DFT results

We ran r²SCAN on In_Zn in MgZnO2 in Pmc21, no. 26 (alloy with an ordered atomic arrangement) (remark: this charge state isn't settled) and found that its nearest-neighbor In-O distance (charge state 0) is 2.17 Å and its off-center distance of the In dopant, charge state 0 is 0.02 Å.